Simulation summary

We ran transition-state theory on r2SCAN+rVV10 on the reaction O-H* + HfCp(NMe2)3 → O-Hf(C5H5)(NMe2)2* + HNMe2 (HfCp(NMe2)3 = (cyclopentadienyl)tris(dimethylamido)hafnium) at a full inhibitor layer of octylphosphonic acid (bound by OctPO3H2 + OH* → PC8H17O3* + H* + H2O; 5.0 per nm²) on amorphous HfO2 with 6.7×10¹⁴ OH/cm² (1.19 nm² surface unit cell, gas-phase pressure of 10 Pa) (remark: not checked against measurements; a structure isn't fully relaxed; from a constrained structure, not a true saddle; one patch of a glass that a learned potential made; the final products' energy is unknown; the reference layer relaxed to a lower form; with estimated vibrations) and found that its log10 of the net rate per site in s⁻¹, ignoring competing reactions (150 °C) is -210.0, its log10 of the net rate per site in s⁻¹, ignoring competing reactions (250 °C) is -171.2 and its log10 of the net rate per site in s⁻¹, ignoring competing reactions (350 °C) is -144.9.